{"compound": "surface-bound CH3CH2CH on aluminum-terminated RuAl(100)", "method": "rev-vdW-DF2", "remark": "this method missed its lab check", "formation energy referenced to gas-phase CH4 and H2 [eV]": 2.30}
{"compound": "CH3NC adsorbed on Cu(111)", "method": "RPBE//rev-vdW-DF2", "remark": "the same calculation in rev-vdW-DF2 missed its lab check", "formation energy w.r.t. CH4(g) + NH3(g) + H2(g) [eV]": 3.96}